Simulation summary

| Formula | Space group | Case | Method | Lowest Γ-point phonon frequency excluding acoustic modes (imaginary reported as negative) [cm⁻¹] |
|---|---|---|---|---|
| rhombohedral Mo-Pd compound MoPd4 | R-3m | under biaxial strain of +0.75% in the (0001) plane | r2SCAN meta-GGA | 54.95 |
| cubic ordered FrBa0.5Sr0.5F3 | Fm-3m | under biaxial strain of +1% in the (111) plane | r2SCAN meta-GGA | -63.89 |